According to DFT (PBEsol), double perovskite Cs<sub>2</sub>CuBiCl<sub>6</sub> has a mass density of 4.480 g cm⁻³, a mean nearest-neighbour (NN) spacing of 2.730 Å, a lattice parameter along the a axis of 10.37 Å and an avg. NN distance at the Bi site (6 neighbors) of 2.718 Å.
At the DFT (PBE) level, Ga2AlP3 in P3m1 (-1% biaxial strain in the (11-20) plane) shows a lattice parameter along the a axis of 3.870 Å, a c-axis length of 9.438 Å, a mass density of 3.492 g cm⁻³, a mean nearest-neighbour (NN) spacing of 2.365 Å, a d<sub>min</sub>(Ga–first shell) of 2.365 Å and a maximum first-shell bond length around gallium of 2.380 Å.
According to DFT (PBEsol), tetragonal MgMnSe<sub>2</sub> in I4<sub>1</sub>/amd has a calculated E<sub>g</sub> of 1.08 eV.
According to DFT (PBEsol), orthorhombic HfZr<sub>3</sub>O<sub>8</sub> in Pmm2 (uniaxial strain ε = -1.2% along [001]) has a maximum first-shell bond length around oxygen of 2.585 Å and an average transverse strain of 0.139 %.
At the DFT (PBE) level, monoclinic In<sub>3</sub>Ga<sub>2</sub>As<sub>5</sub> in Cm (-1% (100) biaxial strain) shows a ΔE vs. the undeformed cell of 2.129 meV atom⁻¹ and an average in-plane stress (tensile positive) of -1.125 GPa.
According to PET-OMAD-S (machine-learned potential), hexagonal ZrMoN<sub>2</sub> in P-6m2 has an E<sub>form</sub> of -1.09 eV atom⁻¹.
At the DFT (PBE) level, orthorhombic FeNbO<sub>4</sub> in Cmmm shows a magnetic moment of 0.00 μ_B/atom.
At the DFT (r2SCAN) level, double perovskite Ba2YBiO6 in Fm-3m (at 2.5 GPa) shows a lattice parameter along the a axis of 8.551 Å, a mass density of 7.102 g cm⁻³, a mean nearest-neighbour (NN) spacing of 2.279 Å and an avg. NN distance at the Bi site (6 neighbors) of 2.078 Å. As measured, Ba2YBiO6 (cubic ordered perovskite, Fm-3m) at ambient pressure has a = 8.568 Å.
At the DFT (PBEsol) level, tetragonal MnCoNi<sub>6</sub> in P4/mmm shows an atomic volume of 10.6 Å³/atom.
At the DFT (PBEsol) level, hexagonal VMoN<sub>2</sub> in P-6m2 (lattice fixed to that of NbMoN<sub>2</sub>) shows a mean nearest-neighbour (NN) spacing of 2.164 Å and an avg. NN distance at the V site (6 neighbors) of 2.159 Å.
According to optB88-vdW, WMoSe2Te2 in P3m1 has an effective mass of electrons of 0.48 m0.
According to DFT (PBE), FeIr3 in Pm-3m (remark: not the ground state) has a compression modulus of 283 GPa.
According to r²SCAN+rVV10, hexagonal TaWS<sub>2</sub>Se<sub>2</sub> in P-6m2 (+3% (0001) biaxial strain) has a calculated E<sub>g</sub> of 0.00 eV.
At the DFT (PBE) level, LaAgHf2O6 in P4/mmm (at 8 GPa) shows an atomic volume of 13.2 Å³/atom.
According to DFT-LDA, trigonal Hf<sub>4</sub>Ta in P-3m1 (at 0.5 GPa) has an atomic volume of 20.0 Å³/atom.
According to DFT-LDA, a 2D sheet of TiTe<sub>2</sub> has a min. optical phonon freq. at Γ (imag. as negative) of 97.41 cm-1.